First-principles data

Q: What does HSE give for the (010) surface of ScNiGa2 (Cmcm) (4.7 Å film)?
A: The computed electronic band gap is 0.0 eV.

Q: What does r²SCAN give for the (1 1 0) face of Sr-Ca-Zn compound Sr5CaZn4 (P4/mmm) (slab thickness = 10.9 Å)?
A: The computed electronic band gap is 0.0 eV.